DFT results

crystal; system; method; remark; overall reaction energy per atom removed [eV]
amorphous AlF3; reaction Al* + 3 F* + 2 HBr(g) → Al vacancy + AlFBr2(g) + 2 HF(g) at a top Al atom (originally bonded to 5 F), 1.39 nm² cell; ωB97M-V//r2SCAN+rVV10; "r2SCAN+rVV10 missed its lab check on which materials etch; one site of one small amorphous model"; 4.63